crystal  symmetry  system  functional  remark  result
tetragonal Hf8Zn  I4/mmm  at 1 GPa  GAM  -  density of states N(E) averaged over approximately EF ± 0.2 eV 0.952 states/eV per atom
tetragonal Ca2TaCo4Si3  P-4m2  -  MS2  -  density of states N(E) averaged over approximately EF ± 0.2 eV 0.665 states/eV per atom
WC-type ZrTe  -  +3% uniaxial strain along [1-100], other dimensions held  AM05  doubtful: the average over energy may be far from the value at the Fermi level itself, and can even change the other way  density of states N(E) averaged over approximately EF ± 0.2 eV 0.179 states/eV per atom
trigonal NbCr3Al2C2  P3m1  -2% biaxial strain in the (0001) plane  DFT-PBEsol  doubtful: the average over energy may be far from the value at the Fermi level itself, and can even change the other way  density of states N(E) averaged over approximately EF ± 0.2 eV 0.685 states/eV per atom
ReTi2S2Se4  P3m1  -  TPSS  -  density of states N(E) averaged over approximately EF ± 0.2 eV 0.404 states/eV per atom
rhombohedral DyRbSe2  R-3m  -  AM05+U  doubtful: the run may have ended in a false, metastable or unconverged electronic or spin state  density of states N(E) averaged over approximately EF ± 0.2 eV 1.237 states/eV per atom; average band velocity magnitude at EF 0.682 10⁵ m/s; spin polarisation near the Fermi level -85.54 %; largest atomic spin magnetic moment 4.740 μ_B
monoclinic Cd3Sn2Se2Te3  C2/m  -  r2SCAN+SOC  -  density of states N(E) averaged over approximately EF ± 0.2 eV 0.086 states/eV per atom
orthorhombic WIrCo2  Cmcm  -  PBEsol+SOC  -  density of states N(E) averaged over approximately EF ± 0.2 eV 0.797 states/eV per atom; largest atomic spin magnetic moment 0.285 μ_B; maximum absolute local orbital moment 0.012 μ_B
AuInO2  R-3m  -  DFT (LDA)  -  density of states N(E) averaged over approximately EF ± 0.2 eV 0.147 states/eV per atom
orthorhombic CaIrPb2  Cmcm  -2% biaxial strain in the (001) plane  vdW-DF-cx  -  density of states N(E) averaged over approximately EF ± 0.2 eV 0.509 states/eV per atom
monoclinic WP2  -  -  LAK  -  density of states N(E) averaged over approximately EF ± 0.2 eV 0.263 states/eV per atom
trigonal CaScCu2Ge2  P-3m1  -  DFT (LDA)  -  density of states N(E) averaged over approximately EF ± 0.2 eV 0.420 states/eV per atom
tetragonal Ta4OsFe3  P4/mmm  -  mBEEF  -  density of states N(E) averaged over approximately EF ± 0.2 eV 0.574 states/eV per atom; spin polarisation near the Fermi level 52.11 %; largest atomic spin magnetic moment 1.883 μ_B
tetragonal Rh8Au  I4/mmm  -3% biaxial strain in the (001) plane, other dimensions held  DFT-PBEsol  -  density of states N(E) averaged over approximately EF ± 0.2 eV 1.417 states/eV per atom; elastic strain energy 52.94 meV per atom; average in-plane stress (tensile positive) -22.00 GPa
orthorhombic VRh  Cmmm  -2.25% uniaxial strain along [010]  DFT-r2SCAN  -  density of states N(E) averaged over approximately EF ± 0.2 eV 0.658 states/eV per atom; average band velocity magnitude at EF 2.967 10⁵ m/s; elastic strain energy 5.726 meV per atom; uniaxial tensile stress (negative in compression) -5.760 GPa
rhombohedral PdNi3GeSi3  R3  -  N12  -  density of states N(E) averaged over approximately EF ± 0.2 eV 0.363 states/eV per atom
Pt7Pd  Fm-3m  +2.25% biaxial strain in the (001) plane  DFT (LDA)  -  density of states N(E) averaged over approximately EF ± 0.2 eV 1.935 states/eV per atom
monoclinic Rh6Pt  C2/m  -  optB86b-vdW  -  density of states N(E) averaged over approximately EF ± 0.2 eV 1.426 states/eV per atom
CuMn3Ag2  Pm  -  DFT-HSE06  -  density of states N(E) averaged over approximately EF ± 0.2 eV 0.316 states/eV per atom; spin polarisation near the Fermi level 13.59 %; largest atomic spin magnetic moment 4.628 μ_B
HfRh4In2Si  P4/mmm  +1% biaxial strain in the (001) plane  r2SCAN-L  -  density of states N(E) averaged over approximately EF ± 0.2 eV 0.535 states/eV per atom
tetragonal CdPtPd2  P4/mmm  -  MS-PBEl  -  density of states N(E) averaged over approximately EF ± 0.2 eV 0.933 states/eV per atom; average band velocity magnitude at EF 3.949 10⁵ m/s
monoclinic La3Ru2Ge3  C2/m  +2% biaxial strain in the (010) plane  SOGGA  -  density of states N(E) averaged over approximately EF ± 0.2 eV 0.501 states/eV per atom
monoclinic TlKIn2O2  Cm  on the lattice of CsKIn2O2  DFT-PBEsol  -  density of states N(E) averaged over approximately EF ± 0.2 eV 0.063 states/eV per atom
monoclinic Zr2Ta2Ge3  C2/m  -  SCAN  -  density of states N(E) averaged over approximately EF ± 0.2 eV 0.402 states/eV per atom